polar o-HfO2 with 6.25% of the cations replaced by Gd and 1.56% of the O sites left vacant as compensation, film constrained in plane to the (001) net of the polar phase, biaxially strained by +3%, own lowest-energy orientation, alloy modeled by one Hf30Gd2O63 SQS
functional: r2SCAN+rVV10
remark: not checked against measurements
relative energy (polar Pca2_1 film = 0): -26.9 meV per formula unit

Al-Nb co-doped m-HfO2 (P21/c), 6.25 cat% Al and 6.25 cat% Nb, film constrained in plane to the (001) net of the polar phase, biaxially strained by 0%, own lowest-energy orientation, alloy modeled by one Hf28Al2Nb2O64 SQS
functional: r²SCAN
remark: not checked against measurements
relative energy (polar Pca2_1 film = 0): -38.5 meV per formula unit

monoclinic (P21/c) HfO2 with Y on 6.25% of the cation sites and compensating vacancies on 1.56% of the O sites, clamped to the polar phase's (111) plane at +2% biaxial strain, in its own lowest orientation, one quasi-random Hf30Y2O63 cell
functional: r²SCAN
remark: not checked against measurements
relative energy (polar Pca2_1 film = 0): -11.0 meV per formula unit

t-phase Hf0.5Zr0.5O2 (P42/nmc) with 3.12% Ba (cation-site basis) and 1.56% compensating O vacancies (O-site basis), film constrained in plane to the (001) net of the polar phase, biaxially strained by -3%, own lowest-energy orientation, alloy modeled by one Zr16Hf15BaO63 SQS
functional: r2SCAN+rVV10
remark: this method missed its lab check; the tetragonal cell is distorted, and is tetragonal only on average
relative energy (polar Pca2_1 film = 0): 20.5 meV per formula unit